At the scalar-relativistic CCSD(T) level, the Ne + Pt system (two neutral atoms in free space) (lowest electronic state found, relative to the separated-atom limit) (remark: not checked against measurements) shows an interatomic potential energy U(r) at r = 0.3 Å of 4776.2 eV, an interatomic potential energy U(r) at r = 0.35 Å of 3195.5 eV, an interatomic potential energy U(r) at r = 0.4 Å of 2226.7 eV, an interatomic potential energy U(r) at r = 0.45 Å of 1595.3 eV, an interatomic potential energy U(r) at r = 0.5 Å of 1160.1 eV and an interatomic potential energy U(r) at r = 0.6 Å of 634.4 eV.
At the scalar-relativistic MP2 level, the H + Cd system (two neutral atoms in free space) (lowest electronic state found, relative to the separated-atom limit) (remark: not checked against measurements) shows an interatomic potential energy U(r) at r = 0.05 Å of 9011.7 eV, an interatomic potential energy U(r) at r = 0.07 Å of 5628.8 eV, an interatomic potential energy U(r) at r = 0.1 Å of 3274.5 eV, an interatomic potential energy U(r) at r = 0.125 Å of 2262.2 eV, an interatomic potential energy U(r) at r = 0.15 Å of 1643.7 eV and an interatomic potential energy U(r) at r = 0.2 Å of 971.8 eV.
According to scalar-relativistic Hartree-Fock, the N + Mn system (two neutral atoms in free space) (lowest electronic state found, relative to the separated-atom limit) (remark: not checked against measurements) has an interatomic potential energy U(r) at r = 0.125 Å of 8690.0 eV, an interatomic potential energy U(r) at r = 0.15 Å of 6335.9 eV, an interatomic potential energy U(r) at r = 0.2 Å of 3634.1 eV, an interatomic potential energy U(r) at r = 0.25 Å of 2244.3 eV, an interatomic potential energy U(r) at r = 0.3 Å of 1477.2 eV and an interatomic potential energy U(r) at r = 0.35 Å of 1025.9 eV.
According to scalar-relativistic MP2, the Ne + Zn system (two neutral atoms in free space) (lowest electronic state found, relative to the separated-atom limit) (remark: not checked against measurements) has an interatomic potential energy U(r) at r = 1.6 Å of 3.580 eV, an interatomic potential energy U(r) at r = 1.8 Å of 1.862 eV, an interatomic potential energy U(r) at r = 2 Å of 1.026 eV, an interatomic potential energy U(r) at r = 2.2 Å of 0.575 eV, an interatomic potential energy U(r) at r = 2.4 Å of 0.319 eV and an interatomic potential energy U(r) at r = 2.6 Å of 0.172 eV.
At the scalar-relativistic MP2 level, the Si + Ta system (two neutral atoms in free space) (lowest electronic state found, relative to the separated-atom limit) (remark: not checked against measurements) shows an interatomic potential energy U(r) at r = 0.25 Å of 9588.6 eV, an interatomic potential energy U(r) at r = 0.3 Å of 6085.2 eV, an interatomic potential energy U(r) at r = 0.5 Å of 1457.0 eV, an interatomic potential energy U(r) at r = 0.6 Å of 793.2 eV, an interatomic potential energy U(r) at r = 0.7 Å of 465.5 eV and an interatomic potential energy U(r) at r = 0.8 Å of 290.5 eV.
According to scalar-relativistic Hartree-Fock, the He + Ca system (two neutral atoms in free space) (lowest electronic state found, relative to the separated-atom limit) (remark: not checked against measurements) has an interatomic potential energy U(r) at r = 3.25 Å of 0.139 eV, an interatomic potential energy U(r) at r = 3.5 Å of 0.090 eV and an interatomic potential energy U(r) at r = 3.75 Å of 0.058 eV.
According to scalar-relativistic ωB97M-V, the He + Lu system (two neutral atoms in free space) (lowest electronic state found, relative to the separated-atom limit) (remark: not checked against measurements) has an interatomic potential energy U(r) at r = 0.1 Å of 8864.3 eV, an interatomic potential energy U(r) at r = 0.125 Å of 6076.8 eV, an interatomic potential energy U(r) at r = 0.15 Å of 4364.4 eV, an interatomic potential energy U(r) at r = 0.2 Å of 2433.1 eV, an interatomic potential energy U(r) at r = 0.25 Å of 1469.5 eV and an interatomic potential energy U(r) at r = 0.3 Å of 951.6 eV.
At the scalar-relativistic PBE0 level, the Br + Nb system (two neutral atoms in free space) (lowest electronic state found, relative to the separated-atom limit) (remark: not checked against measurements) shows an interatomic potential energy U(r) at r = 0.7 Å of 687.6 eV, an interatomic potential energy U(r) at r = 0.8 Å of 428.1 eV, an interatomic potential energy U(r) at r = 0.9 Å of 276.5 eV, an interatomic potential energy U(r) at r = 1 Å of 180.7 eV, an interatomic potential energy U(r) at r = 1.1 Å of 119.0 eV and an interatomic potential energy U(r) at r = 1.2 Å of 78.77 eV.
At the scalar-relativistic PBE0 level, an isolated pair of neutral N and Ag atoms (lowest electronic state found, relative to the separate atoms) (remark: not checked against measurements) shows an interatomic potential energy U(r) at r = 0.45 Å of 915.8 eV, an interatomic potential energy U(r) at r = 0.5 Å of 680.1 eV, an interatomic potential energy U(r) at r = 0.6 Å of 373.0 eV, an interatomic potential energy U(r) at r = 0.7 Å of 207.9 eV, an interatomic potential energy U(r) at r = 0.8 Å of 120.2 eV and an interatomic potential energy U(r) at r = 0.9 Å of 71.87 eV.
At the scalar-relativistic CCSD(T) level, the N + Re system (two neutral atoms in free space) (lowest electronic state found, relative to the separated-atom limit) (remark: not checked against measurements; lacks spin-orbit coupling, which matters here) shows an interatomic potential energy U(r) at r = 0.8 Å of 134.6 eV, an interatomic potential energy U(r) at r = 0.9 Å of 75.02 eV, an interatomic potential energy U(r) at r = 1 Å of 40.86 eV, an interatomic potential energy U(r) at r = 1.1 Å of 20.93 eV, an interatomic potential energy U(r) at r = 1.2 Å of 8.882 eV and an interatomic potential energy U(r) at r = 1.3 Å of 1.640 eV.
At the scalar-relativistic Hartree-Fock level, the Li + I system (two neutral atoms in free space) (lowest electronic state found, relative to the separated-atom limit) (remark: not checked against measurements) shows an interatomic potential energy U(r) at r = 0.8 Å of 90.75 eV, an interatomic potential energy U(r) at r = 0.9 Å of 59.56 eV, an interatomic potential energy U(r) at r = 1 Å of 40.60 eV, an interatomic potential energy U(r) at r = 1.1 Å of 28.40 eV, an interatomic potential energy U(r) at r = 1.2 Å of 19.95 eV and an interatomic potential energy U(r) at r = 1.3 Å of 13.73 eV.
At the scalar-relativistic Hartree-Fock level, the Ne + Rh system (two neutral atoms in free space) (lowest electronic state found, relative to the separated-atom limit) (remark: not checked against measurements) shows an interatomic potential energy U(r) at r = 0.5 Å of 893.1 eV, an interatomic potential energy U(r) at r = 0.6 Å of 486.9 eV, an interatomic potential energy U(r) at r = 0.7 Å of 284.0 eV, an interatomic potential energy U(r) at r = 0.8 Å of 176.4 eV, an interatomic potential energy U(r) at r = 0.9 Å of 112.9 eV and an interatomic potential energy U(r) at r = 1 Å of 73.43 eV.
At the scalar-relativistic LDA level, the Mn + Ga system (two neutral atoms in free space) (lowest electronic state found, relative to the separated-atom limit) (remark: not checked against measurements) shows an interatomic potential energy U(r) at r = 1.2 Å of 35.99 eV, an interatomic potential energy U(r) at r = 1.3 Å of 22.53 eV, an interatomic potential energy U(r) at r = 1.4 Å of 13.62 eV, an interatomic potential energy U(r) at r = 1.5 Å of 7.938 eV, an interatomic potential energy U(r) at r = 1.6 Å of 4.279 eV and an interatomic potential energy U(r) at r = 1.8 Å of 0.456 eV.
At the scalar-relativistic LDA level, an isolated pair of neutral P and Ge atoms (lowest electronic state found, relative to the separate atoms) (remark: not checked against measurements) shows an interatomic potential energy U(r) at r = 1.8 Å of -3.469 eV and an interatomic potential energy U(r) at r = 2 Å of -4.343 eV.
According to scalar-relativistic PBE0, the Na + I system (two neutral atoms in free space) (lowest electronic state found, relative to the separated-atom limit) (remark: not checked against measurements) has an interatomic potential energy U(r) at r = 0.2 Å of 10331.3 eV, an interatomic potential energy U(r) at r = 0.25 Å of 6369.9 eV, an interatomic potential energy U(r) at r = 0.3 Å of 4233.6 eV, an interatomic potential energy U(r) at r = 0.35 Å of 2955.3 eV, an interatomic potential energy U(r) at r = 0.4 Å of 2101.4 eV and an interatomic potential energy U(r) at r = 0.45 Å of 1518.2 eV.
According to scalar-relativistic ωB97M-V, the Zn + Sn system (two neutral atoms in free space) (lowest electronic state found, relative to the separated-atom limit) (remark: not checked against measurements) has an interatomic potential energy U(r) at r = 1.3 Å of 43.13 eV, an interatomic potential energy U(r) at r = 1.4 Å of 27.98 eV, an interatomic potential energy U(r) at r = 1.5 Å of 18.24 eV, an interatomic potential energy U(r) at r = 1.6 Å of 11.86 eV, an interatomic potential energy U(r) at r = 1.8 Å of 4.788 eV and an interatomic potential energy U(r) at r = 2 Å of 1.601 eV.
At the scalar-relativistic PBE0 level, the Zn + Hg system (two neutral atoms in free space) (lowest electronic state found, relative to the separated-atom limit) (remark: not checked against measurements) shows an interatomic potential energy U(r) at r = 0.8 Å of 503.8 eV, an interatomic potential energy U(r) at r = 0.9 Å of 312.0 eV, an interatomic potential energy U(r) at r = 1 Å of 198.6 eV, an interatomic potential energy U(r) at r = 1.1 Å of 128.2 eV, an interatomic potential energy U(r) at r = 1.2 Å of 82.58 eV and an interatomic potential energy U(r) at r = 1.3 Å of 53.59 eV.
At the scalar-relativistic LDA level, an isolated pair of neutral Mg and Co atoms (lowest electronic state found, relative to the separate atoms) (remark: not checked against measurements) shows an interatomic potential energy U(r) at r = 1.6 Å of 2.587 eV, an interatomic potential energy U(r) at r = 1.8 Å of 0.400 eV, an interatomic potential energy U(r) at r = 2 Å of -0.456 eV and an interatomic potential energy U(r) at r = 2.2 Å of -1.044 eV.
At the scalar-relativistic MP2 level, the Si + Rb system (two neutral atoms in free space) (lowest electronic state found, relative to the separated-atom limit) (remark: not checked against measurements) shows an interatomic potential energy U(r) at r = 2.2 Å of 1.379 eV, an interatomic potential energy U(r) at r = 2.4 Å of -0.052 eV and an interatomic potential energy U(r) at r = 2.6 Å of -0.895 eV.
According to scalar-relativistic CCSD(T), an isolated pair of neutral Se and Sb atoms (lowest electronic state found, relative to the separate atoms) (remark: not checked against measurements) has an interatomic potential energy U(r) at r = 1.3 Å of 55.75 eV, an interatomic potential energy U(r) at r = 1.4 Å of 36.43 eV, an interatomic potential energy U(r) at r = 1.5 Å of 23.16 eV, an interatomic potential energy U(r) at r = 1.6 Å of 14.00 eV, an interatomic potential energy U(r) at r = 1.8 Å of 3.494 eV and an interatomic potential energy U(r) at r = 2 Å of -1.053 eV.
According to scalar-relativistic Hartree-Fock, the Re + Pb system (two neutral atoms in free space) (lowest electronic state found, relative to the separated-atom limit) (remark: not checked against measurements) has an interatomic potential energy U(r) at r = 1 Å of 361.4 eV and an interatomic potential energy U(r) at r = 1.1 Å of 233.8 eV.
According to scalar-relativistic CCSD(T), an isolated pair of neutral Li and Re atoms (lowest electronic state found, relative to the separate atoms) (remark: not checked against measurements) has an interatomic potential energy U(r) at r = 0.4 Å of 703.0 eV, an interatomic potential energy U(r) at r = 0.45 Å of 503.8 eV, an interatomic potential energy U(r) at r = 0.5 Å of 367.8 eV and an interatomic potential energy U(r) at r = 0.6 Å of 206.5 eV.
According to scalar-relativistic CCSD(T), the Li + Rh system (two neutral atoms in free space) (lowest electronic state found, relative to the separated-atom limit) (remark: not checked against measurements) has an interatomic potential energy U(r) at r = 0.35 Å of 807.4 eV, an interatomic potential energy U(r) at r = 0.4 Å of 565.5 eV, an interatomic potential energy U(r) at r = 0.45 Å of 404.0 eV, an interatomic potential energy U(r) at r = 0.5 Å of 294.7 eV, an interatomic potential energy U(r) at r = 0.6 Å of 165.8 eV and an interatomic potential energy U(r) at r = 0.7 Å of 98.19 eV.
At the scalar-relativistic r²SCAN level, the Os + Os system (two neutral atoms in free space) (lowest electronic state found, relative to the separated-atom limit) (remark: not checked against measurements; lacks spin-orbit coupling, which matters here) shows an interatomic potential energy U(r) at r = 1.1 Å of 174.3 eV, an interatomic potential energy U(r) at r = 1.2 Å of 103.9 eV, an interatomic potential energy U(r) at r = 1.3 Å of 60.73 eV, an interatomic potential energy U(r) at r = 1.4 Å of 33.96 eV, an interatomic potential energy U(r) at r = 1.5 Å of 17.61 eV and an interatomic potential energy U(r) at r = 1.6 Å of 7.756 eV.
According to scalar-relativistic MP2, the Ti + Pd system (two neutral atoms in free space) (lowest electronic state found, relative to the separated-atom limit) (remark: not checked against measurements) has an interatomic potential energy U(r) at r = 1.3 Å of 23.20 eV, an interatomic potential energy U(r) at r = 1.5 Å of 5.761 eV, an interatomic potential energy U(r) at r = 1.6 Å of 1.925 eV and an interatomic potential energy U(r) at r = 1.8 Å of -1.462 eV.
At the scalar-relativistic LDA level, the Rh + Cs system (two neutral atoms in free space) (lowest electronic state found, relative to the separated-atom limit) (remark: not checked against measurements) shows an interatomic potential energy U(r) at r = 0.35 Å of 9097.7 eV, an interatomic potential energy U(r) at r = 0.4 Å of 6299.4 eV, an interatomic potential energy U(r) at r = 0.45 Å of 4554.4 eV, an interatomic potential energy U(r) at r = 0.5 Å of 3375.1 eV, an interatomic potential energy U(r) at r = 0.6 Å of 1908.3 eV and an interatomic potential energy U(r) at r = 0.7 Å of 1101.7 eV.
According to scalar-relativistic MP2, an isolated pair of neutral F and Ti atoms (lowest electronic state found, relative to the separate atoms) (remark: not checked against measurements) has an interatomic potential energy U(r) at r = 0.125 Å of 9888.7 eV, an interatomic potential energy U(r) at r = 0.15 Å of 7224.3 eV, an interatomic potential energy U(r) at r = 0.2 Å of 4166.1 eV, an interatomic potential energy U(r) at r = 0.25 Å of 2592.1 eV, an interatomic potential energy U(r) at r = 0.3 Å of 1721.6 eV and an interatomic potential energy U(r) at r = 0.35 Å of 1209.1 eV.
At the scalar-relativistic r²SCAN level, the O + Lu system (two neutral atoms in free space) (lowest electronic state found, relative to the separated-atom limit) (remark: not checked against measurements) shows an interatomic potential energy U(r) at r = 0.2 Å of 8990.3 eV, an interatomic potential energy U(r) at r = 0.25 Å of 5475.6 eV, an interatomic potential energy U(r) at r = 0.3 Å of 3552.8 eV, an interatomic potential energy U(r) at r = 0.35 Å of 2374.3 eV, an interatomic potential energy U(r) at r = 0.4 Å of 1628.2 eV and an interatomic potential energy U(r) at r = 0.45 Å of 1148.6 eV.
According to scalar-relativistic LDA, the Ca + Mn system (two neutral atoms in free space) (lowest electronic state found, relative to the separated-atom limit) (remark: not checked against measurements) has an interatomic potential energy U(r) at r = 0.5 Å of 955.2 eV, an interatomic potential energy U(r) at r = 0.6 Å of 526.9 eV, an interatomic potential energy U(r) at r = 0.7 Å of 284.2 eV, an interatomic potential energy U(r) at r = 0.8 Å of 162.5 eV, an interatomic potential energy U(r) at r = 0.9 Å of 99.12 eV and an interatomic potential energy U(r) at r = 1 Å of 61.43 eV.
At the scalar-relativistic ωB97M-V level, the Se + Au system (two neutral atoms in free space) (lowest electronic state found, relative to the separated-atom limit) (remark: not checked against measurements) shows an interatomic potential energy U(r) at r = 1.4 Å of 32.40 eV, an interatomic potential energy U(r) at r = 1.5 Å of 19.42 eV, an interatomic potential energy U(r) at r = 1.6 Å of 11.05 eV, an interatomic potential energy U(r) at r = 1.8 Å of 2.260 eV, an interatomic potential energy U(r) at r = 2 Å of -1.137 eV and an interatomic potential energy U(r) at r = 2.2 Å of -2.202 eV.
At the scalar-relativistic CCSD(T) level, the Na + Te system (two neutral atoms in free space) (lowest electronic state found, relative to the separated-atom limit) (remark: not checked against measurements) shows an interatomic potential energy U(r) at r = 2.2 Å of -0.658 eV and an interatomic potential energy U(r) at r = 2.4 Å of -1.594 eV.
According to scalar-relativistic CCSD(T), an isolated pair of neutral Au and Hg atoms (lowest electronic state found, relative to the separate atoms) (remark: not checked against measurements) has an interatomic potential energy U(r) at r = 1.5 Å of 45.99 eV, an interatomic potential energy U(r) at r = 1.6 Å of 29.63 eV, an interatomic potential energy U(r) at r = 1.8 Å of 11.69 eV, an interatomic potential energy U(r) at r = 2 Å of 4.012 eV, an interatomic potential energy U(r) at r = 2.2 Å of 0.906 eV and an interatomic potential energy U(r) at r = 2.4 Å of -0.206 eV.